First-principles data

B2 TiRu [Pm-3m] was studied in DFT-r2SCAN, where its density of states within about 0.2 eV of the Fermi level equals 0.232 states/eV per atom and its mean Fermi velocity equals 6.942 10⁵ m/s.
Within AM05, monoclinic In3ZnLa2 [Cm, monoclinic] is found to have a density of states within about 0.2 eV of the Fermi level of 0.766 states/eV per atom.
orthorhombic WMnB4 [Immm, orthorhombic] was studied in DFT-HSE06, where its density of states within about 0.2 eV of the Fermi level equals 0.259 states/eV per atom, its spin polarisation near the Fermi level equals 30.91 % and its largest spin moment on one atom equals 4.014 μB.
BaPtZn [P63/mmc] (-1% uniaxial strain along [11-20]) was studied in DFT-r2SCAN, where its density of states within about 0.2 eV of the Fermi level equals 0.421 states/eV per atom, its energy relative to the unstrained cell equals 0.401 meV/atom and its uniaxial stress, positive in tension equals -0.482 GPa.
monoclinic InAuTe4 [C2/m, monoclinic] was studied in DFT (LDA), where its density of states within about 0.2 eV of the Fermi level equals 0.529 states/eV per atom.
Within DFT-HSE06, Mg2TiZn6 [P6/mmm] is found to have a density of states within about 0.2 eV of the Fermi level of 0.459 states/eV per atom.
monoclinic Fe2Ag2SeTe3 [C2, monoclinic] was studied in AM05 (remark: not the ground state), where its density of states within about 0.2 eV of the Fermi level equals 1.337 states/eV per atom, its spin polarisation near the Fermi level equals -47.55 % and its largest spin moment on one atom equals 3.098 μB.
cubic InCu4Lu [F-43m, cubic] (under biaxial strain of +3.6% in the (001) plane) was studied in rev-vdW-DF2, where its density of states within about 0.2 eV of the Fermi level equals 0.131 states/eV per atom, its energy relative to the unstrained cell equals 19.45 meV/atom and its mean in-plane stress, positive in tension equals 5.571 GPa.
Within HSEsol, Pt3TeSSe4 [P3m1] (+1% biaxial strain in the (0001) plane) is found to have a density of states within about 0.2 eV of the Fermi level of 0.170 states/eV per atom.
Within DFT-PBEsol, tetragonal AlCa3N3 [P4/mmm, tetragonal] (+1% [001] uniaxial strain) is found to have a density of states within about 0.2 eV of the Fermi level of 0.375 states/eV per atom, an energy relative to the unstrained cell of 0.589 meV/atom and a uniaxial stress, positive in tension of 1.158 GPa.
ZrVAl2 [I4/mmm] was studied in MS2, where its density of states within about 0.2 eV of the Fermi level equals 0.530 states/eV per atom and its mean Fermi velocity equals 4.318 10⁵ m/s.
tetragonal Zn2NbTi [P4/mmm, tetragonal] (+1% [100] uniaxial strain) was studied in HSE12, where its density of states within about 0.2 eV of the Fermi level equals 0.419 states/eV per atom, its mean Fermi velocity equals 5.756 10⁵ m/s, its energy relative to the unstrained cell equals 0.674 meV/atom and its uniaxial stress, positive in tension equals 1.523 GPa.
NaPrSe2 [R-3m] was studied in DFT-PBEsol, where its density of states within about 0.2 eV of the Fermi level equals 1.736 states/eV per atom, its mean Fermi velocity equals 0.499 10⁵ m/s, its spin polarisation near the Fermi level equals 100 % and its largest spin moment on one atom equals 1.929 μB.
Within DFT (LDA), Ca4Pt [Pm-3m] (on the lattice of Ca4Ni) is found to have a density of states within about 0.2 eV of the Fermi level of 0.639 states/eV per atom.
Within DFT-HSE06, TaAu5 [Cmmm] is found to have a density of states within about 0.2 eV of the Fermi level of 0.484 states/eV per atom, a shear modulus (Hill average) of 31.52 GPa, a Young's modulus (Hill average) of 88.91 GPa, a Poisson's ratio (Hill average) of 0.410, a longitudinal speed of sound in a polycrystal of 3.357 km/s and a transverse speed of sound in a polycrystal of 1.309 km/s.
Within DFT-PBEsol, ZnPd2Cu [Fm-3m] (+0.8% biaxial strain in the (110) plane) is found to have a density of states within about 0.2 eV of the Fermi level of 0.175 states/eV per atom, a mean Fermi velocity of 9.472 10⁵ m/s, an energy relative to the unstrained cell of 1.608 meV/atom and a mean in-plane stress, positive in tension of 2.356 GPa.
Within DFT (LDA), Au2Sn [I4/mmm] is found to have a density of states within about 0.2 eV of the Fermi level of 0.258 states/eV per atom and a mean Fermi velocity of 11.44 10⁵ m/s.
rhombohedral TaSi3Ge4 [R3m, rhombohedral] was studied in DFT-HSE06, where its density of states within about 0.2 eV of the Fermi level equals 0.368 states/eV per atom.
NbNi6Cd [P4/mmm] was studied in HISS, where its density of states within about 0.2 eV of the Fermi level equals 0.300 states/eV per atom.
tetragonal Cd3La2Ca [P4/mmm, tetragonal] (at the lattice parameters of CaLa2Zn3) was studied in DFT-PBEsol, where its density of states within about 0.2 eV of the Fermi level equals 0.884 states/eV per atom.
orthorhombic SnSi2 [Imma, orthorhombic] (under biaxial strain of -1.5% in the (001) plane) was studied in optB88-vdW, where its density of states within about 0.2 eV of the Fermi level equals 0.133 states/eV per atom.
cubic CdScLaMg [F-43m, cubic] (+2% [100] uniaxial strain) was studied in TM, where its density of states within about 0.2 eV of the Fermi level equals 1.175 states/eV per atom, its mean Fermi velocity equals 2.490 10⁵ m/s, its energy relative to the unstrained cell equals 1.613 meV/atom and its uniaxial stress, positive in tension equals 1.202 GPa.
Within r2SCAN+D3(BJ)+SOC, hexagonal Ti3Nb3Ge2Si [P-62m, hexagonal] is found to have a density of states within about 0.2 eV of the Fermi level of 0.701 states/eV per atom.
Within PBEsol+SOC, Heusler SnFe2Ti (+5.4% shear deformation between [001] and [110]) is found to have a density of states within about 0.2 eV of the Fermi level of 0.269 states/eV per atom and a mean Fermi velocity of 1.553 10⁵ m/s.
LaIrGe3 [I4mm] was studied in DFT (LDA), where its density of states within about 0.2 eV of the Fermi level equals 0.307 states/eV per atom.
Ti2FeH2 [I4/mmm] was studied in OFR2, where its density of states within about 0.2 eV of the Fermi level equals 0.253 states/eV per atom.
orthorhombic NiCo3Rh2Ti2 [Fmmm, orthorhombic] (+1.2% [001] uniaxial strain) was studied in r2SCAN+SOC, where its density of states within about 0.2 eV of the Fermi level equals 0.905 states/eV per atom.
Within DFT-PBEsol, tetragonal AlLa2Mg [P4/mmm, tetragonal] is found to have a density of states within about 0.2 eV of the Fermi level of 0.934 states/eV per atom, a mean Fermi velocity of 2.706 10⁵ m/s, a Drude plasma energy (mean over directions) of 3.193 eV, a Drude plasma energy (in the basal plane) of 2.987 eV, a Drude plasma energy (along c) of 3.569 eV and a resistivity times mean free path, ρλ (mean over directions) of 16.22 10⁻¹⁶ Ω m².
Within OFR2, tetragonal SnSc2Mg [P4/mmm, tetragonal] is found to have a density of states within about 0.2 eV of the Fermi level of 1.030 states/eV per atom and a mean Fermi velocity of 2.702 10⁵ m/s.
Within WC, tetragonal PtLaSiN [P4/nmm, tetragonal] is found to have a density of states within about 0.2 eV of the Fermi level of 0.405 states/eV per atom.
hexagonal BaSi2 [P6/mmm, hexagonal] (under biaxial strain of -3% in the (11-20) plane, other dimensions fixed) was studied in DFT-r2SCAN, where its density of states within about 0.2 eV of the Fermi level equals 0.530 states/eV per atom, its mean Fermi velocity equals 5.783 10⁵ m/s and its mean in-plane stress, positive in tension equals -4.701 GPa.
trigonal GaZn2Sc3 [P-3m1, trigonal] (under biaxial strain of +1.6% in the (0001) plane) was studied in BLYP, where its density of states within about 0.2 eV of the Fermi level equals 0.851 states/eV per atom.